Computed values

[HSE06] F_O in low-density a-InGaZnO4 (5.53 g/cm³) (remark: a learned potential made the glass; not checked against measurements; a lower hop is often missed; one hop doesn't show how mobile it is; the sites that gave a value needn't be typical): site-to-site standard deviation of the lowest single-hop migration barrier of F in charge state +1 = 0.57 eV
[HISS] an O vacancy holding two H in amorphous Ga2O3 (remark: a learned potential made the glass; not checked against measurements): site-to-site spread (one standard deviation) of the lowest elementary-hop barrier from two metal-coordinated H to one metal-coordinated H plus a hydroxyl in the 0 charge state = 0.33 eV